Computed values

| crystal | symmetry | method | volume [Å³/atom] |
|---|---|---|---|
| tetragonal HfPdZnSi2 | #119 | PET-OMat-S (machine-learned potential) | 15.6 |
| LaPtGe2As | I4mm | PBEsol | 20.0 |